Compound & Space group & Functional & Remark & Formation enthalpy [eV atom⁻¹] & experimental value \\
\hline
Hf4ZnPbC2 & #187 & DFT-PBEsol & doubtful: it includes the strain energy of another functional's geometry & -0.65 & - \\
C15 KBi2 & - & PET-OMat-S (machine-learned potential) & - & -0.31 & - \\
W3TaGe2Si6 & #12 & SevenNet-l3i5 (machine-learned potential) & - & -0.27 & - \\
Li6CuCl8 & #225 & MACE-MPA-0 (machine-learned potential) & - & -1.64 & - \\
VN & #194 & MS2 & - & -1.14 & VN (face centred cubic, Fm-3m): formation enthalpy = -218 kJ/mol \\
CaZn2Ga2 & #129 & DFT-PBE & - & -0.34 & - \\
MgInNH2 & P-6m2 & DFT-PBE & doubtful: it includes the strain energy of another functional's geometry & 0.46 & - \\
TiW3C2N2 & #156 & DFT-PBEsol & - & -0.62 & - \\